formula, case, method, remark, result
amorphous InGaZnO4 with a low mass density of 5.24 g cm⁻³, "O vacancy with one H 2.5 Å away (charge 0; as H on metal; the missing O was bonded to 1 Ga and 2 Zn; the metals nearest to the vacant site are Ga at 1.7 Å, Zn at 1.8 Å, Zn at 2.2 Å, Ga at 3.5 Å and Zn at 3.6 Å)", HSE06 on r2SCAN geometries, not checked against measurements; a learned potential made the glass; this form is never the stable one in HSE06, "rms width of the whole ESR spectrum from In, Ga and H hyperfine coupling 43.1 mT; standard deviation of the complete electron paramagnetic resonance line shape from hyperfine coupling to all indium, gallium and hydrogen nuclei but the single largest contributor 5.2 mT; participation ratio P of the spin distribution (~170-atom cell, whole cell = 1) 0.041"
a-InGaZnO (In:Ga:Zn = 1:2:1), "O vacancy holding one H (charge 0; as H on metal; the missing O was bonded to 1 In and 2 Ga; nearest metals Ga at 1.8 Å, Ga at 2.3 Å, Ga at 3.1 Å, In at 3.4 Å and Ga at 3.5 Å)", HSE06 on r2SCAN geometries, not checked against measurements; a learned potential made the glass; this form is never the stable one in HSE06, "rms width of the whole ESR spectrum from In, Ga and H hyperfine coupling 165.6 mT; standard deviation of the complete electron paramagnetic resonance line shape from hyperfine coupling to all indium, gallium and hydrogen nuclei but the single largest contributor 4.6 mT; participation ratio P of the spin distribution (~170-atom cell, whole cell = 1) 0.016"
amorphous Ga-Zn mixed oxide with a molar Ga-to-Zn ratio of 1:1, "O vacancy with one H 3.2 Å away (charge 0; as H on metal; the missing O was bonded to 2 Ga and 1 Zn; the metals nearest to the vacant site are Ga at 1.6 Å, Zn at 1.7 Å, Zn at 2.6 Å, Ga at 3.1 Å and Ga at 3.2 Å)", HSE06 on r2SCAN geometries, not checked against measurements; a learned potential made the glass; this form is never the stable one in HSE06, "rms width of the whole ESR spectrum from In, Ga and H hyperfine coupling 79.9 mT; standard deviation of the complete electron paramagnetic resonance line shape from hyperfine coupling to all indium, gallium and hydrogen nuclei but the single largest contributor 1.9 mT; participation ratio P of the spin distribution (~160-atom cell, whole cell = 1) 0.033"
amorphous In-Zn mixed oxide with a molar In-to-Zn ratio of 1:1, "O vacancy holding one H (charge 0; as H on metal; the missing O was bonded to 1 In and 2 Zn; nearest metals Zn at 1.8 Å, Zn at 1.9 Å, In at 2.7 Å, Zn at 3.2 Å and Zn at 3.7 Å)", HSE06 on r2SCAN geometries, not checked against measurements; a learned potential made the glass; this form is never the stable one in HSE06, "rms width of the whole ESR spectrum from In, Ga and H hyperfine coupling 5.1 mT; standard deviation of the complete electron paramagnetic resonance line shape from hyperfine coupling to all indium, gallium and hydrogen nuclei but the single largest contributor 2.5 mT; participation ratio P of the spin distribution (~160-atom cell, whole cell = 1) 0.036"
amorphous-phase Ga2O3, "O vacancy holding one H (charge 0; as H on metal; the missing O was bonded to 3 Ga; nearest metals Ga at 1.6 Å, Ga at 1.8 Å, Ga at 2.3 Å, Ga at 3.3 Å and Ga at 3.7 Å)", LAK on r2SCAN geometries, not checked against measurements; a learned potential made the glass; this form is never the stable one in HSE06, "rms width of the whole ESR spectrum from In, Ga and H hyperfine coupling 118.5 mT; standard deviation of the complete electron paramagnetic resonance line shape from hyperfine coupling to all indium, gallium and hydrogen nuclei but the single largest contributor 8.3 mT; participation ratio P of the spin distribution (~180-atom cell, whole cell = 1) 0.028"